Nb9O8N (P4/mmm), spin-orbit: if heavy by phonons alone in r2SCAN, at 300 K → resistivity due to phonon scattering at 300 K, calculated with the r2SCAN functional and any correction for spin-orbit interaction 24.08 μΩ·cm, electron λ_mfp (300 K, r2SCAN, any SOC correction applied) 7.9 nm
Hf3SnN (Cmcm), spin-orbit: if heavy by the Boltzmann equation for a metal (on r2SCAN's electron-phonon coupling, with PBEsol's spin-orbit correction) → resistivity due to phonon scattering at 300 K, calculated with the r2SCAN functional and any correction for spin-orbit interaction 58.54 μΩ·cm, smallest principal value of the phonon-limited resistivity tensor at 300 K 27.73 μΩ·cm, resistivity anisotropy ρ_max/ρ_min 6.57, electron λ_mfp (300 K, r2SCAN, any SOC correction applied) 3.6 nm, electron transport relaxation time τtr at 300 K (Drude model, r2SCAN, incl. any SOC correction) 8.4 fs, line resistivity at 8 nm linewidth and 300 K (square cross-section, r2SCAN with any spin-orbit coupling correction) 33.7 μΩ·cm
CsAuZn2 (R3m), spin-orbit: if heavy by the Boltzmann equation for a metal (on r2SCAN's electron-phonon coupling, with PBEsol's spin-orbit correction) → resistivity due to phonon scattering at 300 K, calculated with the r2SCAN functional and any correction for spin-orbit interaction 24.81 μΩ·cm, smallest principal value of the phonon-limited resistivity tensor at 300 K 17.16 μΩ·cm, resistivity anisotropy ρ_max/ρ_min 13.50, electron λ_mfp (300 K, r2SCAN, any SOC correction applied) 8.2 nm, electron transport relaxation time τtr at 300 K (Drude model, r2SCAN, incl. any SOC correction) 8.6 fs, line resistivity at 8 nm linewidth and 300 K (square cross-section, r2SCAN with any spin-orbit coupling correction) 27.9 μΩ·cm
ScTi2B2N2 (R-3m), spin-orbit: if heavy by phonons alone in r2SCAN, at 300 K → resistivity due to phonon scattering at 300 K, calculated with the r2SCAN functional and any correction for spin-orbit interaction 12.89 μΩ·cm, electron λ_mfp (300 K, r2SCAN, any SOC correction applied) 12.7 nm
Ti2Ag5B2 (P-3m1), spin-orbit: if heavy by phonons alone in r2SCAN, at 300 K → resistivity due to phonon scattering at 300 K, calculated with the r2SCAN functional and any correction for spin-orbit interaction 7.00 μΩ·cm, electron λ_mfp (300 K, r2SCAN, any SOC correction applied) 24.6 nm
NbIn4S2 (P-3m1), spin-orbit: if heavy by phonons alone in r2SCAN, at 300 K → resistivity due to phonon scattering at 300 K, calculated with the r2SCAN functional and any correction for spin-orbit interaction 43.35 μΩ·cm, electron λ_mfp (300 K, r2SCAN, any SOC correction applied) 4.1 nm
Sc5Ga2Al13 (P4/m), spin-orbit: if heavy by phonons alone in r2SCAN, at 300 K → resistivity due to phonon scattering at 300 K, calculated with the r2SCAN functional and any correction for spin-orbit interaction 7.93 μΩ·cm, electron λ_mfp (300 K, r2SCAN, any SOC correction applied) 19.2 nm
Sc4AsSe3 (R-3m), spin-orbit: if heavy by phonons alone in r2SCAN, at 300 K → resistivity due to phonon scattering at 300 K, calculated with the r2SCAN functional and any correction for spin-orbit interaction 41.95 μΩ·cm, electron λ_mfp (300 K, r2SCAN, any SOC correction applied) 5.9 nm
Pt2MoO4 (R-3m), spin-orbit: if heavy by the Boltzmann equation for a metal (on r2SCAN's electron-phonon coupling, with PBEsol's spin-orbit correction) → resistivity due to phonon scattering at 300 K, calculated with the r2SCAN functional and any correction for spin-orbit interaction 9.59 μΩ·cm, r2SCAN electron-phonon resistivity at 300 K in the lowest-resistivity direction, including any SOC correction 6.40 μΩ·cm, maximum-to-minimum directional resistivity ratio from r2SCAN with any spin-orbit coupling correction 402.97, electron λ_mfp (300 K, r2SCAN, any SOC correction applied) 28.8 nm, Drude transport lifetime τtr at T = 300 K 37.0 fs, line resistivity at 8 nm linewidth and 300 K (square cross-section, r2SCAN with any spin-orbit coupling correction) 12.2 μΩ·cm
Zr4C3 (C2/c), spin-orbit: if heavy by phonons alone in r2SCAN, at 300 K → resistivity due to phonon scattering at 300 K, calculated with the r2SCAN functional and any correction for spin-orbit interaction 23.76 μΩ·cm, electron λ_mfp (300 K, r2SCAN, any SOC correction applied) 11.0 nm
Cu6AsSe (P4mm), spin-orbit: if heavy by phonons alone in r2SCAN, at 300 K → resistivity due to phonon scattering at 300 K, calculated with the r2SCAN functional and any correction for spin-orbit interaction 27.25 μΩ·cm, electron λ_mfp (300 K, r2SCAN, any SOC correction applied) 5.1 nm
AuCd-type MoIr, spin-orbit: if heavy by the Boltzmann equation for a metal (on r2SCAN's electron-phonon coupling, with PBEsol's spin-orbit correction) → resistivity due to phonon scattering at 300 K, calculated with the r2SCAN functional and any correction for spin-orbit interaction 13.53 μΩ·cm, r2SCAN electron-phonon resistivity at 300 K in the lowest-resistivity direction, including any SOC correction 12.62 μΩ·cm, maximum-to-minimum directional resistivity ratio from r2SCAN with any spin-orbit coupling correction 1.17, electron λ_mfp (300 K, r2SCAN, any SOC correction applied) 6.4 nm, electron transport relaxation time τtr at 300 K (Drude model, r2SCAN, incl. any SOC correction) 8.7 fs, 300 K nanowire resistivity for a square cross section 8 nm on a side 19.4 μΩ·cm
Ti2AlC (R-3m), spin-orbit: if heavy by phonons alone in r2SCAN, at 300 K → resistivity due to phonon scattering at 300 K, calculated with the r2SCAN functional and any correction for spin-orbit interaction 14.45 μΩ·cm, electron λ_mfp (300 K, r2SCAN, any SOC correction applied) 12.9 nm
zirconium silicon sulfide (ZrSiS) (P4/nmm), spin-orbit: if heavy by phonons alone in r2SCAN, at 300 K → resistivity due to phonon scattering at 300 K, calculated with the r2SCAN functional and any correction for spin-orbit interaction 19.34 μΩ·cm, electron λ_mfp (300 K, r2SCAN, any SOC correction applied) 26.7 nm
ordered Hf0.5Zr0.5Ru (Fm-3m), spin-orbit: if heavy by the Boltzmann equation for a metal (on r2SCAN's electron-phonon coupling, with PBEsol's spin-orbit correction) → resistivity due to phonon scattering at 300 K, calculated with the r2SCAN functional and any correction for spin-orbit interaction 7.13 μΩ·cm, r2SCAN electron-phonon resistivity at 300 K in the lowest-resistivity direction, including any SOC correction 7.13 μΩ·cm, maximum-to-minimum directional resistivity ratio from r2SCAN with any spin-orbit coupling correction 1.00, electron λ_mfp (300 K, r2SCAN, any SOC correction applied) 38.1 nm, Drude transport lifetime τtr at T = 300 K 41.0 fs, line resistivity at 8 nm linewidth and 300 K (square cross-section, r2SCAN with any spin-orbit coupling correction) 37.5 μΩ·cm
hexagonal niobium diboride, spin-orbit: if heavy by phonons alone in r2SCAN, at 300 K → resistivity due to phonon scattering at 300 K, calculated with the r2SCAN functional and any correction for spin-orbit interaction 9.95 μΩ·cm, electron λ_mfp (300 K, r2SCAN, any SOC correction applied) 6.6 nm
Mg2In (P-62m), spin-orbit: if heavy by phonons alone in r2SCAN, at 300 K → resistivity due to phonon scattering at 300 K, calculated with the r2SCAN functional and any correction for spin-orbit interaction 13.07 μΩ·cm, electron λ_mfp (300 K, r2SCAN, any SOC correction applied) 11.5 nm
Sc2AlN (P63/mmc), spin-orbit: if heavy by phonons alone in r2SCAN, at 300 K → resistivity due to phonon scattering at 300 K, calculated with the r2SCAN functional and any correction for spin-orbit interaction 35.33 μΩ·cm, electron λ_mfp (300 K, r2SCAN, any SOC correction applied) 4.1 nm
MoNiP2 (P63/mmc), spin-orbit: if heavy by phonons alone in r2SCAN, at 300 K → resistivity due to phonon scattering at 300 K, calculated with the r2SCAN functional and any correction for spin-orbit interaction 21.77 μΩ·cm, electron λ_mfp (300 K, r2SCAN, any SOC correction applied) 11.7 nm
YSiH (Cmcm), spin-orbit: if heavy by phonons alone in r2SCAN, at 300 K → resistivity due to phonon scattering at 300 K, calculated with the r2SCAN functional and any correction for spin-orbit interaction 18.02 μΩ·cm, electron λ_mfp (300 K, r2SCAN, any SOC correction applied) 18.3 nm
VCrB2 (Amm2), spin-orbit: if heavy by phonons alone in r2SCAN, at 300 K → resistivity due to phonon scattering at 300 K, calculated with the r2SCAN functional and any correction for spin-orbit interaction 15.36 μΩ·cm, electron λ_mfp (300 K, r2SCAN, any SOC correction applied) 6.1 nm
TiMoC2 (P63/mmc), spin-orbit: if heavy by phonons alone in r2SCAN, at 300 K → resistivity due to phonon scattering at 300 K, calculated with the r2SCAN functional and any correction for spin-orbit interaction 33.01 μΩ·cm, electron λ_mfp (300 K, r2SCAN, any SOC correction applied) 25.6 nm
ZrPdPt2 (P4/mmm), spin-orbit: if heavy by the Boltzmann equation for a metal (on r2SCAN's electron-phonon coupling, with PBEsol's spin-orbit correction) → resistivity due to phonon scattering at 300 K, calculated with the r2SCAN functional and any correction for spin-orbit interaction 13.31 μΩ·cm, r2SCAN electron-phonon resistivity at 300 K in the lowest-resistivity direction, including any SOC correction 12.28 μΩ·cm, maximum-to-minimum directional resistivity ratio from r2SCAN with any spin-orbit coupling correction 1.13, electron mean free path at 300 K 64.7 nm, electron transport relaxation time τtr at 300 K (Drude model, r2SCAN, incl. any SOC correction) 64.1 fs, line resistivity at 8 nm linewidth and 300 K (square cross-section, r2SCAN with any spin-orbit coupling correction) 55.8 μΩ·cm
vanadium aluminum carbide MAX phase (P63/mmc), spin-orbit: if heavy by phonons alone in r2SCAN, at 300 K → resistivity due to phonon scattering at 300 K, calculated with the r2SCAN functional and any correction for spin-orbit interaction 18.54 μΩ·cm, electron λ_mfp (300 K, r2SCAN, any SOC correction applied) 7.0 nm